Computed values

Crystal, Symmetry, Functional, Electron band mass [m_0]
K4BePAs, R3m, DFT (PBE), 0.28
ordered K₀.₅Na₀.₅InTe₂, "I422, tetragonal", r2SCAN meta-GGA, 0.28